Simulation summary

## the aqueous cleavage of the Ta-O bond of TaO(OH)2-OTaO(OH)2 (a cluster model of Ta2O5) by acid hydrolysis with H3O⁺, 2 further explicit waters, etchant at 1 mol/L, hydrolysis
LC-ωPBE-D3(BJ)/SMD//B3LYP-D4 results
remark: this method missed its lab check; includes the metal's uptake of water; the metal may hold too few waters; forms with a further bridge, which can be much lower, were left out
Gibbs free energy of association of the separated reactants into the reactant complex at 25 °C: -61.4 kJ mol⁻¹
Gibbs free energy of activation for Ta–O bond cleavage at 25 °C relative to the separated reactants: 7.0 kJ mol⁻¹
relative Gibbs energy of the post-reaction complex (25 °C, separated reactants as zero): -30.6 kJ mol⁻¹